Formula & Symmetry & Case & Functional & Remark & Result \\
\hline
La$_{6}$FeBi$_{2}$ & P$\bar{6}$2m & cell parameters taken from Y$_{6}$FeBi$_{2}$ & PBEsol+DMFT & - & largest screened d-shell local moment in the paramagnetic phase 0.573 μB; maximum instantaneous local moment of a d shell 1.898 μB; mass enhancement m*/m 1.134 \\
fcc Fe & Fm-3m & -1% uniaxial strain along [110] & PBEsol+DMFT & - & largest screened d-shell local moment in the paramagnetic phase 1.804 μB; maximum instantaneous local moment of a d shell 2.410 μB; mass enhancement m*/m 4.530 \\
Ni$_{8}$Bi$_{2}$P & Immm & - & PBEsol+DMFT & - & largest screened d-shell local moment in the paramagnetic phase 0.156 μB; maximum instantaneous local moment of a d shell 0.985 μB; mass enhancement m*/m 1.518 \\
BeMnTe$_{2}$ & I$\bar{4}$2d & - & PBEsol+DMFT & not the ground state & largest screened d-shell local moment in the paramagnetic phase 4.826 μB; maximum instantaneous local moment of a d shell 4.844 μB \\
Mn$_{2}$Fe$_{5}$Co & P4mm & - & PBEsol+DMFT & - & largest screened d-shell local moment in the paramagnetic phase 2.495 μB; maximum instantaneous local moment of a d shell 2.978 μB \\
Y$_{2}$PdZn & P4/mmm & - & PBEsol+DMFT & - & largest screened d-shell local moment in the paramagnetic phase 0.000 μB; maximum instantaneous local moment of a d shell 0.744 μB; mass enhancement m*/m 1.003 \\
tetragonal rutile VO$_{2}$ & - & +3% shear deformation between [001] and [100] & PBEsol+DMFT & - & largest screened d-shell local moment in the paramagnetic phase 0.659 μB; maximum instantaneous local moment of a d shell 1.573 μB; mass enhancement m*/m 2.037 \\
Mn$_{2}$Co$_{4}$SiGe & P4/mmm & +2% isotropic strain within the (001) plane & PBEsol+DMFT & - & largest screened d-shell local moment in the paramagnetic phase 3.428 μB; maximum instantaneous local moment of a d shell 3.602 μB \\
Gd$_{2}$Fe$_{2}$O$_{3}$Se$_{2}$ & I4/mmm & - & PBEsol+DMFT & - & largest screened d-shell local moment in the paramagnetic phase 3.735 μB; maximum instantaneous local moment of a d shell 3.774 μB \\
NbPt3 & Pm-3m & - & PBEsol+DMFT & - & largest screened d-shell local moment in the paramagnetic phase 0.363 μB; maximum instantaneous local moment of a d shell 1.741 μB; mass enhancement m*/m 1.166 \\
Fe$_{4}$CoAl$_{2}$ & R$\bar{3}$m & cell parameters taken from Fe$_{4}$CoGa$_{2}$ & PBEsol+DMFT & - & largest screened d-shell local moment in the paramagnetic phase 1.888 μB; maximum instantaneous local moment of a d shell 2.372 μB \\
Rh4CuAl3 & R-3m & -0.5% uniaxial strain along [1-100] & PBEsol+DMFT & - & largest screened d-shell local moment in the paramagnetic phase 0.053 μB; maximum instantaneous local moment of a d shell 1.127 μB; mass enhancement m*/m 1.095 \\
Fe$_{6}$PtGe & P4/mmm & - & PBEsol+DMFT & - & largest screened d-shell local moment in the paramagnetic phase 2.018 μB; maximum instantaneous local moment of a d shell 2.424 μB \\
Fe$_{3}$CoMnNi & P4mm & -1.6% isotropic strain within the (001) plane & PBEsol+DMFT & - & largest screened d-shell local moment in the paramagnetic phase 2.329 μB; maximum instantaneous local moment of a d shell 2.630 μB \\
TiFe$_{3}$Al$_{2}$ & P4/mmm & -2.4% isotropic strain within the (001) plane & PBEsol+DMFT & - & largest screened d-shell local moment in the paramagnetic phase 0.733 μB; maximum instantaneous local moment of a d shell 1.773 μB; mass enhancement m*/m 1.630 \\
Sr$_{2}$CuF$_{8}$ & C2/m & - & PBEsol+DMFT & - & largest screened d-shell local moment in the paramagnetic phase 0.866 μB; maximum instantaneous local moment of a d shell 1.278 μB; mass enhancement m*/m 2.728 \\